Simulation summary

## monoclinic Mo₂ZnMgO₈ (space group P2)
PBEsol results
Voigt–Reuss–Hill shear modulus: 43.25 GPa
E_VRH: 118.0 GPa
Voigt-Reuss-Hill Poisson ratio ν_VRH: 0.364
vL (polycrystal): 6.225 km/s
polycrystalline transverse sound velocity: 2.877 km/s

## cubic RuTi₃ (space group Pm-3n)
PET-MAD-S 1.6 (machine-learned potential) results
remark: doubtful: the cell is unstable against strain in DFT
Voigt–Reuss–Hill shear modulus: 6.62 GPa
E_VRH: 19.55 GPa
elastic stiffness constant C11: 168.1 GPa
elastic stiffness constant C12: 126.6 GPa
elastic stiffness constant C44: 2.29 GPa
Voigt-Reuss-Hill Poisson ratio ν_VRH: 0.477

## orthorhombic Ti₂ScAs (space group Cmcm)
MACE-MPA-0 (machine-learned potential) results
Voigt–Reuss–Hill shear modulus: 55.82 GPa
E_VRH: 144.2 GPa
Voigt-Reuss-Hill Poisson ratio ν_VRH: 0.291
vL (polycrystal): 6.142 km/s
polycrystalline transverse sound velocity: 3.332 km/s
Debye temperature from elastic constants: 423.9 K

## triclinic C₆Cl₈O₄ (space group P-1)
SevenNet-0+D3(BJ) (machine-learned potential) results
remark: doubtful: it relaxed to a cell whose proportions differ from the given one's by over 8%
Voigt–Reuss–Hill shear modulus: 2.64 GPa
E_VRH: 6.80 GPa
Voigt-Reuss-Hill Poisson ratio ν_VRH: 0.289